DFT results

Within r²SCAN, the (001) surface of Bi2SO6 [C2/c] (3.9 Å film) is found to have an E_vac − E_CBM of 2.30 eV.